Computed values

At the r2SCAN level, interstitial Cr in zinc-blende SiGe [F-43m] (an ordered alloy, in the lowest form on its migration path) (remark: a rival form or path lies close; not checked against measurements) shows a principal value of the isotropic elastic dipole tensor, P, for q = +1 and EF = E_VBM (positive = expansive) of 5.7 eV.

At the PBEsol level, Au on Fe's site in bcc Fe [Im-3m] (remark: the same calculation in RPBE missed its lab check) shows a triply degenerate eigenvalue of the elastic dipole tensor (> 0 for dilatation of the crystal) of 11.6 eV.

At the r2SCAN level, C replacing Si (C_Si) in CaF2-type NiSi₂ (remark: not checked against measurements) shows a triply degenerate eigenvalue of the elastic dipole tensor (> 0 for dilatation of the crystal) of -7.6 eV.

At the r2SCAN level, Re on Al's site in Al [Fm-3m] (remark: the same calculation in PBEsol missed its lab check) shows a triply degenerate eigenvalue of the elastic dipole tensor (> 0 for dilatation of the crystal) of -3.7 eV.

According to r2SCAN, Sc replacing Ti (Sc_Ti) in TiN (remark: not checked against measurements) has a triply degenerate eigenvalue of the elastic dipole tensor (> 0 for dilatation of the crystal) of 5.8 eV.

According to HSE06, Be replacing Si (Be_Si) in β-SiC (energetically preferred configuration in each charge state) (remark: not checked against measurements) has a principal value of the isotropic elastic dipole tensor, P, for q = -2 and EF = E_VBM (positive = expansive) of -0.5 eV.

At the r2SCAN level, substitutional W (W_Ag) in Ag (remark: the same calculation in PBEsol missed its lab check) shows a triply degenerate eigenvalue of the elastic dipole tensor (> 0 for dilatation of the crystal) of -0.1 eV.

According to r2SCAN, Co replacing B (Co_B) in cubic BAs (energetically preferred configuration in each charge state) (remark: not checked against measurements) has a principal value of the isotropic elastic dipole tensor, P, for q = -1 and EF = E_VBM (positive = expansive) of 10.0 eV.

According to RPBE, substitutional Sb (Sb_Nb) in Nb (remark: the same calculation in PBEsol missed its lab check) has a triply degenerate eigenvalue of the elastic dipole tensor (> 0 for dilatation of the crystal) of 2.6 eV.

At the HSE06 level, In replacing Ga (In_Ga) in GaP (energetically preferred configuration in each charge state) (remark: not checked against measurements) shows a diagonal component of the isotropic elastic dipole tensor, P11 = P22 = P33 (charge state 0, positive for lattice expansion) of 5.3 eV.

At the HSE06 level, the H–H complex (Hᵢ–Hᵢ) in GaSb (energetically preferred configuration in each charge state) (remark: not checked against measurements) shows a diagonal component of the isotropic elastic dipole tensor, P11 = P22 = P33 (charge state 0, positive for lattice expansion) of 2.2 eV.

At the HSE06 level, an interstitial Mo atom (Moᵢ) in Si (in the lowest-lying minimum on its diffusion path) (remark: the same calculation in r2SCAN missed its lab check) shows a diagonal component of the isotropic elastic dipole tensor, P11 = P22 = P33 (charge state 0, positive for lattice expansion) of 1.7 eV.

According to r2SCAN, Au replacing Co (Au_Co) in CaF2-type CoSi₂ (remark: not checked against measurements) has a triply degenerate eigenvalue of the elastic dipole tensor (> 0 for dilatation of the crystal) of 14.6 eV.

At the r2SCAN level, Mn replacing Ru (Mn_Ru) in CsCl-type AlRu (remark: not checked against measurements) shows a triply degenerate eigenvalue of the elastic dipole tensor (> 0 for dilatation of the crystal) of 2.0 eV.

According to PBEsol, Rh on Cu's site in Cu [Fm-3m] (remark: this method missed its lab check) has a triply degenerate eigenvalue of the elastic dipole tensor (> 0 for dilatation of the crystal) of 3.0 eV.

At the PBEsol level, substitutional Hf (Hf_Pt) in Pt (remark: this method missed its lab check) shows a triply degenerate eigenvalue of the elastic dipole tensor (> 0 for dilatation of the crystal) of 6.3 eV.